{"compound": "cubic ruthenium aluminide", "space_group": "Pm-3m", "system": "free-standing 1.05 nm thick (110) film, 5-atomic-layer slab, ordered N adsorption on the top side at a coverage of 7.9 × 10¹⁴ atoms/cm²", "method": "r2SCAN", "remark": "magnetic here, unlike the bulk, perhaps spuriously; functionals differ widely on its moments", "largest atomic magnetic moment [μB]": 0.44, "lowest atomic magnetic moment (negative if opposed to the largest) [μB]": -0.02, "net sum of the atomic magnetic moments (per 11-atom cell) [μB]": 0.74}
{"compound": "cubic titanium mononitride", "space_group": "Fm-3m", "system": "cleavage on the (111) plane, split across an interplanar gap of 1.22 Å, exposing nitrogen on one face and titanium on the opposite face", "method": "r2SCAN", "remark": "r2SCAN probably overstates the clean faces' magnetism", "largest atomic magnetic moment (at a rigid opening of 1.4 Å) [μB]": 0.57, "largest atomic magnetic moment (at a rigid opening of 1.9 Å) [μB]": 0.70, "largest atomic magnetic moment (at a rigid opening of 2.6 Å) [μB]": 0.61, "largest atomic magnetic moment (at a rigid opening of 3.6 Å) [μB]": 0.55, "largest atomic magnetic moment (rigidly separated, far apart) [μB]": 0.51}
{"compound": "hexagonal ruthenium metal", "space_group": "P6_3/mmc", "system": "free-standing 0.49 nm diameter [0001] nanowire, 6 atoms per period", "method": "r2SCAN", "remark": "magnetic here, unlike the bulk, perhaps spuriously", "largest atomic magnetic moment [μB]": 0.33, "net sum of the atomic magnetic moments (per 6-atom cell) [μB]": 1.98}
{"compound": "cubic iridium", "space_group": "Fm-3m", "system": "free-standing 0.68 nm thick (110) film, number of atomic layers N = 5", "method": "RPBE on rescaled r2SCAN geometries", "remark": "functionals differ widely on its moments", "largest atomic magnetic moment [μB]": 0.12, "lowest atomic magnetic moment (negative if opposed to the largest) [μB]": 0.02, "net sum of the atomic magnetic moments (per 5-atom cell) [μB]": 0.42}
{"compound": "Co", "space_group": "Fm-3m", "system": "free-standing 0.4 nm thick (111) film, 2 atomic layers", "method": "PBEsol", "largest atomic magnetic moment [μB]": 1.67, "net sum of the atomic magnetic moments (per 2-atom cell) [μB]": 3.34}
{"compound": "TiAl", "space_group": "P4/mmm", "system": "free-standing 0.63 nm diameter [001] nanowire, indices of the four-atom cell, 8 atoms per repeat, as Al4Ti4", "method": "r2SCAN", "remark": "magnetic here, unlike the bulk, perhaps spuriously", "largest atomic magnetic moment [μB]": 1.22, "lowest atomic magnetic moment (negative if opposed to the largest) [μB]": -0.04, "net sum of the atomic magnetic moments (per 8-atom cell) [μB]": 3.70}
{"compound": "cubic rhodium aluminide", "space_group": "Pm-3m", "system": "free-standing 0.48 nm diameter [100] nanowire, 4 atoms per unit cell, composition Al2Rh2", "method": "PBEsol on rescaled r2SCAN geometries", "largest atomic magnetic moment [μB]": 0.31, "lowest atomic magnetic moment (negative if opposed to the largest) [μB]": 0.00, "net sum of the atomic magnetic moments (per 4-atom cell) [μB]": 0.62}
{"compound": "VSi2", "space_group": "P6222", "system": "free-standing 0.63 nm thick (0001) film, 3 atomic layers", "method": "RPBE on rescaled r2SCAN geometries", "largest atomic magnetic moment [μB]": 1.22, "lowest atomic magnetic moment (negative if opposed to the largest) [μB]": -0.02, "net sum of the atomic magnetic moments (per 9-atom cell) [μB]": 2.63}
{"compound": "orthorhombic iridium monosilicide", "space_group": "Pnma", "system": "free-standing 0.59 nm diameter [001] nanowire, 12 atoms per unit cell, composition Ir6Si6", "method": "RPBE on rescaled r2SCAN geometries", "remark": "partly reconstructed from the ideal cut; its moments gain little, and may vanish with more k-points", "largest atomic magnetic moment [μB]": 0.34, "lowest atomic magnetic moment (negative if opposed to the largest) [μB]": 0.00, "net sum of the atomic magnetic moments (per 12-atom cell) [μB]": 0.70}
{"compound": "cubic rhodium metal", "space_group": "Fm-3m", "system": "free-standing 0.83 nm diameter [100] nanowire, 15 atoms per period", "method": "r2SCAN", "remark": "magnetic here, unlike the bulk, perhaps spuriously; functionals differ widely on its moments; a lower magnetic state may have been missed", "largest atomic magnetic moment [μB]": 1.14, "lowest atomic magnetic moment (negative if opposed to the largest) [μB]": 0.77, "net sum of the atomic magnetic moments (per 15-atom cell) [μB]": 15.13}
{"compound": "cubic cobalt aluminide", "space_group": "Pm-3m", "system": "free-standing 0.93 nm diameter [110] nanowire, 24 atoms per unit cell, composition Al12Co12", "method": "r2SCAN on rescaled PBEsol geometries", "largest atomic magnetic moment [μB]": 1.62, "lowest atomic magnetic moment (negative if opposed to the largest) [μB]": -0.04, "net sum of the atomic magnetic moments (per 24-atom cell) [μB]": 9.59}
{"compound": "cubic tantalum metal", "space_group": "Im-3m", "system": "free-standing 1.32 nm diameter [100] nanowire, 25 atoms per period", "method": "PBEsol on rescaled r2SCAN geometries", "remark": "functionals differ widely on its moments", "largest atomic magnetic moment [μB]": 0.00}
{"compound": "cubic cobalt monosilicide", "space_group": "P2_13", "system": "free-standing 0.98 nm diameter [111] nanowire, 54 atoms per unit cell, composition Co27Si27", "method": "RPBE on rescaled r2SCAN geometries", "remark": "partly reconstructed from the ideal cut", "largest atomic magnetic moment [μB]": 1.30, "lowest atomic magnetic moment (negative if opposed to the largest) [μB]": -0.04, "net sum of the atomic magnetic moments (per 54-atom cell) [μB]": 11.00}
{"compound": "Fe", "space_group": "Im-3m", "system": "cleavage through a sheet of Sn on Fe sites in the (110) plane, 4.55 Sn per nm² or 1 per 4 primitive cells of the plane, neutral cell, cut between atomic planes 1.97 Å apart", "method": "PBEsol", "largest atomic magnetic moment (at a rigid opening of 2.2 Å) [μB]": 2.54, "largest atomic magnetic moment (rigidly separated, far apart) [μB]": 2.54}
{"compound": "hexagonal molybdenum phosphide", "space_group": "P-6m2", "system": "free-standing 1.56 nm diameter [0001] nanowire, 42 atoms per unit cell, composition Mo21P21", "method": "RPBE on rescaled r2SCAN geometries", "remark": "functionals differ widely on its moments; its moments gain little, and may vanish with more k-points", "largest atomic magnetic moment [μB]": 0.36, "lowest atomic magnetic moment (negative if opposed to the largest) [μB]": -0.03, "net sum of the atomic magnetic moments (per 42-atom cell) [μB]": 0.80}
{"compound": "Al3Sc", "space_group": "Pm-3m", "system": "free-standing 0.93 nm diameter [111] nanowire, 28 atoms per repeat, as Al21Sc7", "method": "r2SCAN", "remark": "magnetic here, unlike the bulk, perhaps spuriously; another spin state competes", "largest atomic magnetic moment [μB]": 0.05, "lowest atomic magnetic moment (negative if opposed to the largest) [μB]": -0.01, "net sum of the atomic magnetic moments (per 28-atom cell) [μB]": 0.19}